* GaAlP2S8 (space group C2): r²SCAN harmonic mean of the directional hole effective masses 0.801 m_0
* MoHfO4 (space group P21): r²SCAN average of the 7 shortest interatomic distances from the Mo site 2.091 Å